{"formula": "stannite CuZn2InS4", "sg": "I-42m", "case": "(100) surface, 5.4 Å film", "xc": "HLE16", "vacuum work function [eV]": 6.9}
{"formula": "SnAu3Sb2", "sg": "I4/mmm, tetragonal", "case": "(100)-oriented surface, t_film = 4.0 Å", "xc": "DFT (PBEsol)", "remark": "doubtful", "vacuum work function [eV]": 4.5}
{"formula": "MoNb2Hf", "sg": "P4/mmm, tetragonal", "case": "(110)-oriented surface, t_film = 9.1 Å", "xc": "r²SCAN+SOC", "vacuum work function [eV]": 4.4}
{"formula": "Bi", "sg": "P63/mmc", "case": "(10-11) surface, 7.7 Å film", "experimental value": "Bi (A7, R-3m): work function 4.36 eV (photoelectric)", "xc": "HSE06 hybrid DFT", "vacuum work function [eV]": 4.4}
{"formula": "Co2AgCu2Al5", "sg": "Cm", "case": "(010) surface, 8.0 Å film", "xc": "DFT (PBEsol)", "vacuum work function [eV]": 4.7}
{"formula": "HgCe", "sg": "Pm-3m, cubic", "case": "(110)-oriented surface, t_film = 8.0 Å", "xc": "r²SCAN+SOC", "vacuum work function [eV]": 3.2}
{"formula": "GaNb2N", "sg": "P63/mmc, hexagonal", "case": "(11-20)-oriented surface, t_film = 7.8 Å", "xc": "HSE06 hybrid DFT", "vacuum work function [eV]": 3.6}
{"formula": "Ti2GeN", "sg": "R-3m", "case": "(11-20) surface, 9.0 Å film", "xc": "vdW-DF2", "vacuum work function [eV]": 3.9}
{"formula": "BaPt2Al2", "sg": "P4/nmm", "case": "(100) surface, 6.6 Å film", "xc": "HSE06 hybrid DFT", "vacuum work function [eV]": 3.4}
{"formula": "Sc3SiSe", "case": "(100) thin film, roughly 15 angstroms thick, using the ordered phase's crystallographic axes, outermost scandium atoms replaced by yttrium", "xc": "r2SCAN meta-GGA", "vacuum work function [eV]": 2.8}
{"formula": "Ni6Sc2Si", "case": "(0001) thin film, slab thickness of about 11 Å, surface indexed in the ordered cell", "xc": "OFR2", "vacuum work function [eV]": 4.5}
{"formula": "Cu3Au-type Pd3Mn", "case": "(111)-oriented surface, t_film = 11.1 Å", "xc": "HSE06 hybrid DFT", "vacuum work function [eV]": 4.7}